formula; space group; system; method; remark; result
a-Si3N4 with 4.3 NH2/nm² and 4.3 NH/nm²; -; "reaction [C2H2N3]* + Ru(tmm)(CO)3 → [C2H2N3]Ru(tmm)(CO)2* + CO (Ru(tmm)(CO)3 = tricarbonyl(trimethylenemethane)ruthenium) at a full inhibitor layer of 1,2,4-triazole (bound by triazole + NH2* → C2H2N3* + NH3; 3.4 per nm²), less one molecule per cell,, slab cell with a surface area of 1.16 nm²"; optB88-vdW//r2SCAN+rVV10; "not checked against measurements; its edge-sharing tetrahedra may be unusually reactive; one patch of a glass that a learned potential made; the separated products may be too high; the slab has a lower form"; E(separated products) − E(separated reactants) 0.25 eV
amorphous InGaZnO4 of low density (4.75 g/cm³); -; "Zn atom (bonded to 4 O; 3.70 Å from the defect) at an O vacancy (charge +2; the missing O was bonded to 1 In, 1 Ga and 1 Zn; nearest metals Ga at 2.1 Å, In at 2.5 Å, Zn at 2.5 Å, In at 3.3 Å and Ga at 3.4 Å)"; LAK on r2SCAN geometries; "such values missed their lab check; a learned potential made the glass"; ⁶⁷Zn C_Q -17.5 MHz
bare TiN(100); -; "O atom (bonded to H and C; donating an H bond to N) of intact adsorbed acetic acid, coverage 0.86 per nm²"; r2SCAN+rVV10; -; "oxygen–hydrogen bond length 1.06 Å; oxygen–carbon bond length 1.31 Å; H···N hydrogen-bond length (as donor) 1.55 Å; z coordinate relative to the highest non-hydrogen atom of the slab without adsorbate 2.6 Å"
TiI4 on fluorinated α-Al2O3(0001) with 15.3 bridging F/nm²; -; molecular adsorbate, areal density 0.73 nm⁻²; ωB97M-V//r2SCAN+rVV10; not checked against measurements; adsorption energy E_ads (negative = exothermic) -0.51 eV
the reaction cyclo[CH2CH2CHCHCH]* → CpH* + H* on Ru(0001); -; -; optB88-vdW//rev-vdW-DF2; not checked against measurements; energy change of the surface reaction, each species adsorbed on its own -0.41 eV
inward transport of carbon atoms at the (100)-oriented rhodium surface; -; 1.7 C/nm², most stable site at depth ≤ 2.15 Å → most stable site at 2.15–4.3 Å depth; BEEF-vdW + harmonic transition-state theory on rescaled rev-vdW-DF2 geometries and vibrations; -; "log₁₀ rate constant (s⁻¹) at 200 °C -4.5; log₁₀ rate constant (s⁻¹) at 300 °C -1.4; log₁₀ rate constant (s⁻¹) at 400 °C 0.7"
CH3CCH on Al/Ni-terminated NiAl(110); -; -; r2SCAN+rVV10//rev-vdW-DF2; the same calculation in rev-vdW-DF2 missed its lab check on binding energies; "Gibbs adsorption energy within the harmonic approximation at 200 °C and 10 Pa -0.99 eV; Gibbs adsorption energy within the harmonic approximation at 300 °C and 10 Pa -0.73 eV; Gibbs adsorption energy within the harmonic approximation at 400 °C and 10 Pa -0.47 eV"
α-quartz silica; P3221; Al at the Si position complexed with a vacant O site, lowest-energy configuration for each charge state; HSE06; "its two charges lie on unlike sites or axes; not checked against measurements"; "CTL (+1/-1) referenced to the valence band edge, cell volume changed hydrostatically by -1.5% 3.932 eV; CTL (+1/-1) referenced to the valence band edge, cell volume changed hydrostatically by +1.5% 3.932 eV; ε(+1/-1) − E_VBM at -2% biaxial (001) strain 3.948 eV; ε(+1/-1) − E_VBM at +2% biaxial (001) strain 3.924 eV; CTL (+1/-1) from the valence band edge at -1% strain, [100] uniaxial loading, most favourable orientation 3.935 eV; CTL (+1/-1) from the valence band edge at +1% strain, [100] uniaxial loading, most favourable orientation 3.915 eV"
gaseous dichlorobis(cyclopentadienyl)hafnium (HfCp2Cl2); -; "C atom (bonded to H, 2 C and Hf; one of 10 alike), molecule in vacuo"; PBEsol ΔSCF on r2SCAN+rVV10 geometries; its lab check passed, but lacked some of these elements; "C 1s BE (vs. E_vac, one-point calibration to experiment) 290.62 eV; C 1s core-level shift with respect to C bound to 4 H atoms in gaseous CH4 -0.22 eV"
diamond cubic silicon; Fd-3m; Co interstitial; r2SCAN; a lower state may be missing; "no. of unpaired electrons for defect charge +1 2; no. of unpaired electrons for defect charge 0 1; no. of unpaired electrons for defect charge -1 0.0; μ_Co in the PAW sphere at defect charge state q = +1 1.66 μ_B; μ_Co in the PAW sphere at defect charge state q = 0 1.01 μ_B"
non-crystalline Ga2O3; -; "Ga atom (neighbours O at 1.82, 1.86 and 1.93 Å; nearest metal Ga at 2.78 Å; 1.76 Å from the defect) with the most spin in its sphere at an O vacancy (charge +1; the missing O was bonded to 2 Ga; nearest metals Ga at 1.8 Å, Ga at 1.9 Å, Ga at 2.6 Å, Ga at 3.6 Å and Ga at 3.6 Å)"; HSE06 on r2SCAN geometries; "not checked against measurements; a learned potential made the glass; the structure isn't a minimum in HSE06; this method's Ga and In couplings were 30 to 70% too small in two measured radicals; the isotropic part lacks core polarization; this form is never the stable one in HSE06"; "a_iso for ⁶⁹Ga 2072 MHz; smallest-magnitude principal value of the ⁶⁹Ga hyperfine tensor 1993 MHz; principal value of A(⁶⁹Ga) with the second-largest magnitude 1994 MHz; principal value of A(⁶⁹Ga) with the largest magnitude 2230 MHz"
W; Im-3m; C migration by the interstitial mechanism, path: the lowest for long-range travel; RPBE; the same calculation in PBEsol missed its lab check; "lowest eigenvalue of the saddle-point elastic dipole tensor relative to the orientation-averaged ground state (positive for lattice expansion) -7.2 eV; second-largest eigenvalue of the migration dipole tensor P_sad − ⟨P_gs⟩, ground state averaged over its orientations, positive sign for dilation 7.5 eV; ΔP_max, largest principal elastic dipole of the transition state after subtracting the orientation-averaged ground-state dipole (positive for dilatation of the crystal) 7.5 eV"